Calculated properties

At the r2SCAN level, the (10-10) surface plane of ErFe2Al (space group P6_3/mmc) shows an E_vac − EF of 3.43 eV.
At the r2SCAN level, MoRe3 (space group Fm-3m) shows a cell volume per atom of 15.0 Å3/atom.
According to r2SCAN, at 300 K with vibrations, GdB2C2 (space group P4/mbm) has a V(300 K) from r2SCAN with phonon contributions of 10.58 Å3/atom.
According to r2SCAN, In3Te2 (space group R-3m) has an ω_log (r2SCAN) of 8.4 meV, a λL (clean limit, r2SCAN) of 55 nm, a ξ0 (clean limit, r2SCAN) of 1343 nm and an electron–phonon coupling constant times mean square phonon energy in r2SCAN of 46 meV².
At the a photodiode's simulation (drift-diffusion, with HSE06's gap and AMSET on r2SCAN's bands) level, Sb2AsS2 (space group C2/m) shows a PD bandwidth of 5.06 GHz, a bandwidth-efficiency product of 5.06 GHz, a saturation photocurrent density of 4521.9 A/cm² and a quantum efficiency at a wavelength of 405 nm of 100 %.
At the HSE06 level, In3AsP2 (space group Cc) shows a cell volume per atom of 26.6 Å3/atom.
At the HSE06 level, Bi3InSe6 (space group R3m) shows a valence-band Nv*K* at the HSE06 level of 0.9, a HSE06 hole effective mass along the lightest direction of 0.36 m_e, a mh* in the heaviest direction (HSE06) of 0.38 m_e, a minimum same-k energy spacing between the topmost valence band and the next near the valence band maximum in HSE06 of 0.34 eV, an assured HSE06 complexity factor for holes of 0.9 and an assured valence-band density of states effective mass at the HSE06 level of 0.35 m_e.
According to r2SCAN, with independent particles, Ru3ZnSi2 (space group P4/mmm) has an optical constant k of the film at 193 nm of 1.35, an index of refraction of the film at 193 nm of 2.37 and a thickness for OD 3 at 193 nm of 77 nm.
According to Meep, on r2SCAN+U with the gap of HSE06, CaCu2Sc2O6 (space group C2/m) has a 193 nm extinction ratio as a wire-grid polarizer of 21.7 dB and a wire-grid transmittance T at λ = 193 nm of 31 %.
At the PBEsol level, Cu3In (space group P63/mmc) shows a shear modulus of 37 GPa and a Young's modulus of 101 GPa.
According to HSE06, Pb3CrO6 (space group Cmc21) has a calculated minimum direct band gap of 2.40 eV and a bandgap calculated with spin–orbit coupling (SOC) of 2.38 eV.
At the Boltzmann equation in the hybrid HSE06 level, Gd3AlO6 (space group Cmc21) (remark: without scattering by spins) shows a κL,max/κL,min at 300 K (HSE06, BTE) of 1.79, a HSE06 lattice thermal conductivity along the least conductive direction at 300 K of 2.96 W/m-K and an average κL at 300 K (HSE06, BTE) of 4.06 W/m-K.